DFT results

| crystal | space group | system | functional | remark | result |
|---|---|---|---|---|---|
| EtOH adsorbed on fluorinated bixbyite In2O3(111), with 3.4 bridging F per nm² | - | molecularly adsorbed at 0.56 per nm² | rev-vdW-DF2//r²SCAN+rVV10 | not checked against measurements | adsorbate binding energy E_b (more negative = stronger binding) -1.23 eV |
| amorphous TiO2 with 4.1 OH per nm² | - | reaction O-H* + HfCp2Cl2 → O-Hf(C5H5)2Cl* + HCl (HfCp2Cl2 = dichlorobis(cyclopentadienyl)hafnium), 1.46 nm² cell, gas at 10 Pa | transition-state theory on r²SCAN+rVV10 | this method missed its lab check on sticking probabilities; a lower path may exist; one patch of a glass that a learned potential made; the saddle covers only part of the step | Arrhenius activation energy at 250 °C, relative to the adsorbed state 0.67 eV; log10(A / s⁻¹) for the reaction from the adsorbed state at 250 °C 12.7; log10 of the forward rate constant from the adsorbed state (s⁻¹) at 250 °C 6.2; log10(k_rev/s⁻¹) at 250 °C 7.8; log10 of the reaction probability at 250 °C -0.5 |
| wurtzite GaN with 16.7% Sc on the cation sublattice | - | (0001) film, ε_xx = ε_yy = +2%, single SQS cell (Ga40Sc8N48) | r²SCAN+rVV10 | not checked against measurements | piezoelectrically stiffened longitudinal sound velocity along the c axis 7.31 km/s |
| wurtzite Al0.67Sc0.33N with titanium substituted on 12.5% of cation sites and a compensating cation-vacancy concentration of 4.17% of cation sites | - | zero stress, single Al24Sc16Ti6N48 SQS, homogeneous polarization switching via the nonpolar h-BN-like phase | r²SCAN+rVV10 | not checked against measurements | switching barrier E_b 17.2 meV per formula unit; relative energy of the reversed state (initial state = 0, dopants not redistributed) 3.0 meV per formula unit; spontaneous polarization P_s (half the switched charge along c) 78.8 μC/cm² |
| Al(N(CH3)2)(C2H5)(ad) dissociation to Al(C2H5)(ad) + N(CH3)2(ad) over Al3Ti(110) (Al termination) | - | - | harmonic transition-state theory on RPBE//rev-vdW-DF2 | - | log10 k_fwd (s⁻¹) at 200 °C 6.5; log10 k_fwd (s⁻¹) at 300 °C 7.7; log10 k_fwd (s⁻¹) at 400 °C 8.6; log10 of the site-normalized backward rate constant in s⁻¹ at unit coverages, 300 °C 7.9 |
| hydroxylated α-Al2O3(0001) at 15.3 bridging OH per 100 Å² after adsorbing 1.5 HF per 100 Å² | - | surface unit cell of 1.37 nm² | HSE06//r²SCAN+rVV10 | a rebuilt layer, which a real surface needn't reach | slab VBM vs. vacuum -6.70 eV; LUMO level of the slab relative to vacuum -0.68 eV |
| moly disilicide (MoSi2) | I4/mmm | H atoms dispersed at random in the lattice interstices, mean over directions with stationary atoms, 5.8 defects for every 100 sites of the host lattice | r²SCAN + Kubo-Greenwood on PBEsol geometries | not checked against measurements; over 15% unsure, as the sampled cells differ; the extrapolation to zero broadening is over 20% unsure; may be somewhat high, as the method gives the perfect crystal a resistivity too; the host has few or slow carriers, so it may be off severalfold | residual electrical resistivity 14.0 μΩ-cm; ratio of residual resistivity ρ_0 to defect content 2.4 μΩ cm per % of sites |
| perovskite SrTiO3:Zr (1 Zr_Ti per 4 f.u.) | - | (111) film clamped to the lattice of SrRuO3, space group P1, pseudocubic axes a ≤ b ≤ c | DFT (LDA) | the same calculation in PBEsol on the r2SCAN+rVV10 structure missed its lab check; for one orientation of the dopants | clamped-ion permittivity ε_∞,a 5.77; clamped-ion permittivity along the b axis 5.78; high-frequency dielectric constant along c 5.66 |
| parallel-plate capacitor of wurtzite-type Al0.67Sc0.33N(0001) with both Al(111) plates grounded | - | sharp-interface monodomain model, 12 cation planes, ordered supercell with zigzag minority-cation chains, Al (fcc, Fm-3m) strained to the film's in-plane cell | HSE06 band edges on the r²SCAN+rVV10 line-up | this method missed its lab check; an electrode reconstructed | electron SBH at the interface on the tail side of the polarization vector 1.25 eV; E_C − E_F at the interface that the polarisation points towards 1.46 eV; hole Schottky barrier height with polarization pointing away from the interface 2.99 eV; Φ_p (P pointing toward the interface) 2.78 eV |
| Al3Hf | I4/mmm | Al on Hf's site paired with one Hf vacancy, D022 structure | DFT-r2SCAN | not checked against measurements; its lowest form is 2 × Hf vacancy plus Al interstitial; an unusually large prefactor, for which the harmonic approximation is untested | Vineyard prefactor of the jump rate, c-axis hop 1900 THz |
| reaction 3 Ir(acac)3(g) + 10 SiH2I2(g) → Ir3Si5(s) + 5 SiI4(g) + 9/2 CH3CHCH2(g) + 9 CH2CO(g) + 9/2 C2H4(g) + 9/2 CO2(g) + 10 H2(g) | - | acac: acetylacetonate | ωB97M-V with measured sublimation enthalpies and rev-vdW-DF2's formation energy of the solid | this method missed its lab check | ΔH_rxn(298 K) 8.29 eV |
| amorphous SiO2 with 4.1×10¹⁴ OH/cm² | - | reaction O-[C2H6ClSi]* + Hf(NMe2)4 → O-Hf(NMe2)3* + [C2H6ClSi]NMe2 (Hf(NMe2)4 = tetrakis(dimethylamido)hafnium) at a full inhibitor layer of dichlorodimethylsilane (bound by SiMe2Cl2 + H* → SiC2H6Cl* + HCl; 2.8 per nm²), 1.45 nm² surface unit cell | ωB97M-V//r²SCAN+rVV10 | not checked against measurements; one patch of a glass that a learned potential made; the slab has a lower form | ΔE_rxn (separated reactants → adsorbed products) 0.07 eV; energy of the separated products relative to the separated reactants -0.61 eV |
| atomic H adsorbed on amorphous Si2N2O with 1.7 NH2, 3.4 OH and 3.4 NH per nm² | - | coverage of 0.85 × 10¹⁴ cm⁻² | ωB97M-V//r²SCAN+rVV10 | not checked against measurements; one small patch, and a learned potential made the glass; the surface is metastable, as it has a lower form | adsorbate binding energy E_b (more negative = stronger binding) 0.01 eV; ΔE_ads relative to ½ H2(g) 2.36 eV |
| pristine GaAs(110) after adsorption of 0.7 HF/nm² | - | reaction HF(g) → HF(surface, split or whole), surface unit cell of 1.35 nm² | RPBE//r²SCAN+rVV10 | r2SCAN+rVV10 missed its lab check on metals | avg. reaction energy, zero to current coverage -0.49 eV |
| wurtzite InN | P63mc | Ta on In's site | DD-RSH-CAM | - | minimum Ta–N interatomic distance in charge state +2 1.95 Å; tantalum displacement from the lattice site in the +2 charge state 0.01 Å |
| substitutional Pt at a site 2.2 Å below the Ti(0001) surface | - | - | r²SCAN+rVV10 on rescaled rev-vdW-DF2 geometries | the same calculation in rev-vdW-DF2 missed its lab check on pure metals; magnetic, but relaxed without spin | E_sub (Pt replacing Ti, solid Pt and Ti as references) -1.67 eV; segregation energy relative to the equivalent site 4.5 Å below the surface (negative if this site is favored) 0.24 eV |